First-principles data

formula; space group; method; ΔE_f [eV/atom]
trigonal Cd3Te2S; P3m1, #156; r2SCAN+rVV10; -0.56
tetragonal ZnCdSb3As; P41, #76; DFT (r2SCAN); -0.08